Computed values

Task: estimate the MACE-MPA-0 (machine-learned potential) result for LaAuS2 (space group Pmma).
Answer: lowest optical phonon at the zone centre (negative if imaginary) 30.94 cm⁻¹

Task: estimate the SevenNet-l3i5 (machine-learned potential) result for tetragonal LuTeCl (space group P4/nmm).
Answer: lowest optical phonon at the zone centre (negative if imaginary) 30.23 cm⁻¹

Q: What does r2SCAN+D3(BJ)-ATM give for rhombohedral BiCaO₃ (space group R3) (at p = 15 GPa)?
A: The lowest optical phonon at the zone centre (negative if imaginary) is 121.5 cm⁻¹, the mean electronic relative permittivity is 4.782, the long-wavelength refractive index (mean over directions) is 2.187 and the birefringence (extraordinary less ordinary index) is -0.023.

Q: What does rVV10 give for monoclinic Sn₃S₄Se₂ (space group C2/m)?
A: The lowest optical phonon at the zone centre (negative if imaginary) is 43.67 cm⁻¹.

Q: What does HSE give for hexagonal close-packed Ni (remark: doubtful: the cell isn't fully relaxed)?
A: The lowest optical phonon at the zone centre (negative if imaginary) is 136.4 cm⁻¹.

Q: What does rVV10 give for SbTeS2 (space group P1) (on the lattice of AsTeS2)?
A: The lowest optical phonon at the zone centre (negative if imaginary) is 41.98 cm⁻¹.

Task: estimate the PET-MAD-S 1.6 (machine-learned potential) result for monoclinic CdAg₂GeSe₂Te₂ (space group C2) (+0.5% [010] uniaxial strain).
Answer: lowest optical phonon at the zone centre (negative if imaginary) 30.08 cm⁻¹

Task: estimate the GGA-PBEsol result for orthorhombic HfWSi₂ (space group Imm2).
Answer: lowest optical phonon at the zone centre (negative if imaginary) 26.10 cm⁻¹

Task: estimate the GGA-PBEsol result for tetragonal CuLaO (space group P4/nmm).
Answer: lowest optical phonon at the zone centre (negative if imaginary) -48.36 cm⁻¹

Task: estimate the GGA-PBEsol result for monoclinic ordered Hf₀.₇₅Ti₀.₂₅S₂ (space group C2/m).
Answer: lowest optical phonon at the zone centre (negative if imaginary) 51.75 cm⁻¹

Q: What does GGA-PBEsol give for orthorhombic CuNb (space group Pmmn)?
A: The lowest optical phonon at the zone centre (negative if imaginary) is 123.0 cm⁻¹, the electron-phonon coupling constant λ is 0.603 and the electrons' mean free path at 300 K is 4.543 nm.

Task: estimate the r²SCAN result for orthorhombic ordered Ga₀.₅Al₀.₅BN₂ (space group Amm2) ((001) in-plane biaxial strain of -0.8%).
Answer: lowest optical phonon at the zone centre (negative if imaginary) 197.9 cm⁻¹, mean lattice thermal conductivity at 300 K 72.48 W/(m K) and mean lattice thermal conductivity at 300 K with a single isotope of each element 77.10 W/(m K)

Q: What does r²SCAN give for trigonal Al₂Co₂Si (space group P3̄m1) (+2% uniaxial deformation along [0001], cell otherwise fixed)?
A: The lowest optical phonon at the zone centre (negative if imaginary) is 224.2 cm⁻¹.

Task: estimate the SevenNet-l3i5 (machine-learned potential) result for tetragonal RhCaSi₅ (space group P4/mmm).
Answer: lowest optical phonon at the zone centre (negative if imaginary) -162.8 cm⁻¹

Task: estimate the r²SCAN result for rhombohedral ordered CoPSe₀.₂₅S₀.₇₅ (space group R3) ((101̄0) in-plane biaxial strain of +1.2%).
Answer: lowest optical phonon at the zone centre (negative if imaginary) 183.8 cm⁻¹, mean electronic relative permittivity 17.80 and long-wavelength refractive index (mean over directions) 4.219

Task: estimate the PET-OMat-S (machine-learned potential) result for rhombohedral AuBa₂As (space group R3̄m).
Answer: lowest optical phonon at the zone centre (negative if imaginary) 45.97 cm⁻¹

Q: What does HSE give for orthorhombic LiSi₂P₃ (space group Imm2) (shear strain of +0.75% between the [001] and [100] directions)?
A: The lowest optical phonon at the zone centre (negative if imaginary) is 103.3 cm⁻¹.

Q: What does GGA-PBEsol give for cubic Ga₂MgSe₄ (space group Fd3̄m) (keeping the MgSc₂Se₄ lattice)?
A: The lowest optical phonon at the zone centre (negative if imaginary) is 52.34 cm⁻¹.

Q: What does GGA-PBEsol give for B2 IrAl (space group Pm-3m) (-2.25% uniaxial strain along [001], other dimensions held)?
A: The lowest optical phonon at the zone centre (negative if imaginary) is 307.4 cm⁻¹.

Q: What does PET-OMAD-S (machine-learned potential) give for tetragonal CuAg (space group P4/mmm)?
A: The lowest optical phonon at the zone centre (negative if imaginary) is 153.2 cm⁻¹.

Q: What does r²SCAN give for LaMoN3 (space group Pmc21) (+1.6% uniaxial strain along [010], other dimensions held)?
A: The lowest optical phonon at the zone centre (negative if imaginary) is 52.65 cm⁻¹, the mean electronic relative permittivity is 10.80 and the long-wavelength refractive index (mean over directions) is 3.286.

Task: estimate the optPBE-vdW result for monoclinic NbAs₂ (space group C2/m) ((001) in-plane biaxial strain of +0.5%).
Answer: lowest optical phonon at the zone centre (negative if imaginary) 125.0 cm⁻¹

Q: What does PET-OMAD-S (machine-learned potential) give for rhombohedral SrLi₄As₂ (space group R3̄m)?
A: The lowest optical phonon at the zone centre (negative if imaginary) is 89.52 cm⁻¹, the mean lattice thermal conductivity at 300 K is 3.365 W/(m K), the lattice thermal conductivity across the c axis at 300 K is 3.674 W/(m K), the lattice thermal conductivity along the c axis at 300 K is 2.747 W/(m K) and the mean lattice thermal conductivity at 300 K with a single isotope of each element is 3.389 W/(m K).

Task: estimate the MACE-MPA-0+D3(BJ) (machine-learned potential) result for trigonal Al₂Ca₂Se₅ (space group P3̄m1) (+1.5% biaxial (0001) strain at constant perpendicular cell length).
Answer: lowest optical phonon at the zone centre (negative if imaginary) 33.07 cm⁻¹